First-principles data

## hexagonal MoNiSb2 in P63/mmc, hexagonal
optB86b-vdW results
N(E) within ~0.2 eV of E_F: 0.482 states/eV per atom

## tetragonal AlW4Ta5 in P4/mmm, tetragonal
EAM (force field) results
lowest zone-center optical phonon frequency (negative if imaginary): 45.28 cm^-1

## tetragonal ZnSr3S4 in P4/mmm, tetragonal
DFT (LDA) results
theoretical energy gap: 1.4 eV

## orthorhombic Al3Cu2NiZrSc2 in Amm2, orthorhombic, biaxial ε_∥ = +2.25%, (100) plane
DFT (LDA) results
N(E) within ~0.2 eV of E_F: 0.564 states/eV per atom

## ZrP2O6H2 in P-3m1, +1.6% biaxial strain in the (0001) plane
DFT (LDA) results
directional harmonic mean hole mass ⟨1/m_h*⟩⁻¹: 1.908 m_0

## monoclinic ordered Cd0.5Zn0.5Se0.75Te0.25 in C2, monoclinic
Stillinger-Weber (force field) results
volume: 27 A^3/atom

## rhombohedral ordered Mg0.5Zn0.5S0.75Te0.25 in R3m, rhombohedral
DFT (r2SCAN) results
E_f: -1.1 eV/atom

## orthorhombic V2ZrS in Cmcm, orthorhombic
DFT (r2SCAN) results
Debye temperature from elastic constants: 552.3 K

## trigonal HfGeSi2O8 in P3, trigonal, biaxial ε_∥ = +1.6%, (0001) plane
DFT (PBEsol) results
volume: 19 A^3/atom

## monoclinic Bi2SrO4 in C2/m, monoclinic, ε_biax = -3% in the (100) plane, all other strains zero
BLYP+D3 results
theoretical energy gap: 2.8 eV

## WMn3Te8 in R-3m
BEEF-vdW results
remark: doubtful: it includes the strain energy of another functional's geometry
E_f: -0.1 eV/atom

## trigonal ordered PtS0.25Se1.5Te0.25 in P3m1, trigonal
rVV10 results
E_f: -0.3 eV/atom

## SrMgAg2In2 in P-3m1
r²SCAN+SOC results
volume: 25 A^3/atom

## rhombohedral TlSbSeTe in R3m, rhombohedral
PET-OMAD-S (machine-learned potential) results
VRH shear modulus G: 17.21 GPa
VRH Young's modulus: 43.53 GPa
single-crystal elastic constant C11: 61.08 GPa
single-crystal elastic constant C12: 18.24 GPa
single-crystal elastic constant C13: 23.75 GPa
single-crystal elastic constant C33: 33.44 GPa

## orthorhombic CoY3 in Cmcm, orthorhombic, under 6 GPa
SG4 results
theoretical energy gap: 0.0 eV
observed: CoY3 (Pnma) at ambient pressure: band gap = 0 eV (a metal, no gap)

## hexagonal Cd3Ag3Mg2 in P-6m2, hexagonal
r²SCAN+rVV10 results
N(E) within ~0.2 eV of E_F: 0.297 states/eV per atom